Computed values

* Fe5CoNi2 (space group #35): vdW-DF-cx net spin moment 1.83 μ_B/atom
* AuBr (space group #138), atomically thin sheet, 3 layers: rev-vdW-DF2 calculated minimum vertical band gap 1.479 eV
* (100)-oriented NbWSi4 surface (space group #65), 6.8 Å film: r²SCAN work function φ 4.18 eV
* (110)-oriented WNi surface (space group #123), 7.5 Å film: r²SCAN work function φ 4.39 eV
* Hf2ZrSe3Te3 (space group #8), atomically thin sheet, 1 layer: PBEsol DOS within ~0.2 eV of E_F 0.201 states/eV per atom
* Ga2SeS (space group Pmn21), (100) surface, 7.5 Å film: PBEsol average nearest-neighbor distance 2.348 angstrom, film thickness (nucleus to nucleus) 6.370 angstrom, shortest interatomic distance d_min 2.230 angstrom
* Na2GaAlO4 (space group Pc): HSE06@PBE calculated max. energy gap near E_F 5.027 eV, calculated energy separation between the highest filled and lowest empty states 5.027 eV
* TaW2N3 (space group #187), neutral N self-interstitial, 24-atom cell: PBEsol DOS within ~0.4 eV of E_F 0.381 states/eV per atom
* MnNi2Ge2 (space group Cmcm), (001) surface, 5.0 Å film: PBEsol (remark: doubtful: it includes the strain energy of another functional's geometry) surface energy γ 1.17 J m-2
* (010)-oriented TiPdSi2 surface (space group #26), 9.5 Å film: WC DOS within ~0.2 eV of E_F 0.556 states/eV per atom
* (110)-oriented beta-Sn surface (space group #141), 6.2 Å film: PBEsol average nearest-neighbor distance 2.973 angstrom, film thickness (nucleus to nucleus) 3.986 angstrom, shortest interatomic distance d_min 2.973 angstrom
* GaTe, neutral Te vacancy in a sheet, 36-atom cell: PBEsol (remark: doubtful) CBM depth below vacuum 4.63 eV
* (11-20)-oriented HfSiC2 surface (space group #156), 5.0 Å film: PBEsol CBM depth below vacuum 3.27 eV
* Ba2CaPbO (space group #123): PBEsol DOS within ~0.4 eV of E_F 0.270 states/eV per atom
* Sc3In2N5 (space group #71): PBEsol volume per atom 11.8 Å³ per atom
* beta-cristobalite SiO2 (space group #122), substitutional H on the O site, 1 in 16: PBEsol+D3(BJ) total spin moment m_s of the cell 1 μ_B, maximum atom-resolved spin moment 0.197 μ_B